Calculated properties

formula & system & method & remark & ΔE$_{ads}$ for the molecularly adsorbed state (negative = stable) [eV] \\
\hline
amorphous HfO$_2$ surface with an OH density of 6.7 nm⁻² & tetraisopropoxohafnium adsorbed on a full inhibitor layer of aniline (bound by aniline + OH* → C6H6N* + H2O; 4.2 per nm²), simulation cell cross-section 1.19 nm² & optB88-vdW//r2SCAN+rVV10 & not checked against measurements; crowded by its periodic images; one patch of a glass that a learned potential made & -1.39 \\